DFT results

Nb2S3Se [P-3m1] was studied in PET-OMAD-S (machine-learned potential) (remark: doubtful: it includes the strain energy of another functional's geometry), where its configurational energy relative to the ordered P-6m2 structure containing 15% unlike pairs equals -1.839 meV/atom.